Calculated properties

| Formula | Symmetry | Method | Computed G0W0 band gap without excitonic effects [eV] |
|---|---|---|---|
| alpha-lithium aluminum oxide | - | G0W0@r²SCAN, before the exciton | 10.10 |
| tetragonal CaBeAsF | #129 | G0W0@r²SCAN, before the exciton | 2.44 |
| cubic cesium aluminate (CsAlO$_{2}$) | #227 | G0W0@r²SCAN, before the exciton | 7.41 |
| Ca2TiSnGe2O10 | P-1 | G0W0@r²SCAN, before the exciton | 5.67 |
| monoclinic LaSnF$_{7}$ | #14 | G0W0@r²SCAN, before the exciton | 10.05 |
| monoclinic zinc molybdate (ZnMoO$_{4}$) | #13 | G0W0@r²SCAN, before the exciton | 3.64 |
| orthorhombic ZnAl$_{2}$Se$_{2}$S$_{2}$ | #74 | G0W0@r²SCAN, before the exciton | 3.07 |
| monoclinic InTeS | #14 | G0W0@r²SCAN, before the exciton | 1.57 |